Task: estimate the PET-OMAD-S (machine-learned potential) result for ScInN2 [R-3m].
Answer: bulk modulus 178 GPa

Task: estimate the SevenNet-0 (machine-learned potential) result for Ba2CdTe2F2 [P-4m2].
Answer: bulk modulus 34 GPa

Q: What does DFT-PBEsol give for NiRh2 [Immm]?
A: The bulk modulus is 274 GPa.

Q: What does DFT-PBEsol give for NaYBi2O6 [R3]?
A: The bulk modulus is 101 GPa.

Task: estimate the PET-OMat-S (machine-learned potential) result for La2PdGa [P4/mmm].
Answer: bulk modulus 58 GPa

Q: What does PET-OMAD-S (machine-learned potential) give for K2SCl6 [Fm-3m]?
A: The bulk modulus is 16 GPa.

Q: What does DFT-PBEsol give for TiNbRu2 [P4/mmm]?
A: The bulk modulus is 244 GPa.

Q: What does DFT-PBEsol give for RbK3S2 [P-4m2]?
A: The bulk modulus is 20 GPa.